First-principles data

DFT (r2SCAN) predicts that Ge2 Mn1 (space group I4/mcm) has a modulus of rigidity (G) of 65 GPa and a Young's modulus of 157 GPa. r²SCAN+rVV10 gives orthorhombic LaScO3 (space group Pnma) a modulus of rigidity (G) of 88 GPa and a Young's modulus of 225 GPa.